Calculated properties

compound, expt., theory, result
Nb (110)/ML h-BN, -, r²SCAN+rVV10, unrelaxed W_sep 0.963 J m-2; interfacial spacing 2.453 angstrom; contact work function 4.678 eV; sheet-induced vacuum level shift -1.392 eV
PtAl2/GaAs (110) interface, -, r2SCAN, interfacial energy 0.94 J m-2
cubic ScAl3 (111)/cubic MgRh2O4 (111) stack, -, r²SCAN+rVV10, shortest nearest-neighbor distance across the interface 1.84 angstrom; interface dipole 2.27 eV
Au (001)/ZrO2 (111) (baddeleyite type) interface, "Au on ZrO2: Schottky barrier for electrons = 3.5 eV (ALD film on (100) Si, internal photoemission)", r²SCAN+rVV10 with HSE06 band edges, n-type barrier height 1.83 eV